Simulation summary

crystal & space group & system & theory & remark & electron affinity (EA) [eV] \\
\hline
tetragonal aluminum monoxycarbide & I$\bar{4}$2d, #122 & (110) slab, thickness t = 6.2 Å & rVV10 & - & 4.15 \\
monoclinic RhCa$_{2}$F$_{8}$ & C2/m, #12 & (001) slab, thickness t = 8.5 Å & vdW-DF2 & - & 6.40 \\
orthorhombic magnesium telluride & Pmmn, #59 & (010) slab, thickness t = 21.0 Å & r²SCAN & - & 2.96 \\
Sr2TeH2 & I4/mmm & (100) surface, 8.2 Å film & PBEsol & - & 1.81 \\
Cu$_{3}$TlSe$_{2}$ & - & (100) surface slab, slab thickness of about 14 Å & r²SCAN & - & 3.78 \\
MgNb2S4 & Pnnm & (100) surface, 11.5 Å film & HSE06 & doubtful: the run may have ended in a false, metastable or unconverged electronic or spin state & 4.57 \\
monoclinic RuSbAs & P2$_{1}$/c, #14 & (010) slab, thickness t = 12.8 Å & HSEsol & - & 4.66 \\
InGaP2 & R-3m & (11-20) surface, 8.0 Å film & HISS+SOC & - & 3.88 \\